Calculated properties

Compound & Symmetry & Case & Method & Isotropic ¹⁷O hyperfine coupling a [MHz] & Axial ¹⁷O hyperfine coupling b (A∥ = a + 2b) [MHz] & Quadrupole coupling eQVzz/h of ¹⁷O [MHz] & Field-gradient asymmetry η & Net spin on the atom (in its Voronoi cell) [electrons] & Net s spin on the atom (in its PAW sphere) [electrons] \\
\hline
monoclinic HfO$_2$ & P2$_1$/c & (W$_{Hf}$ + Al$_{Hf}$) complex, charge -2, spin 3/2, about C1 symmetry, nucleus: O with 3 Hf at 2.07 to 2.12 Å, 2.8 Å from the atom with the most spin & HSE06 & -11.4 & -1.61 & 1.97 & 0.41 & 0.051 & 0.004 \\